Calculations on Y3Co2Sn4 in C2/m with DFT-r2SCAN yield a shortest Co–Sn bond length of 2.56 Å, a shortest Y–Co bond length of 2.92 Å and a shortest Y–Sn bond length of 3.12 Å.
With DFT-r2SCAN, we obtain for Sc3FeGa3 in C2/m a shortest Fe–Ga bond length of 2.40 Å, a NN Ga–Ga separation of 2.53 Å and a shortest Sc–Ga bond length of 2.81 Å.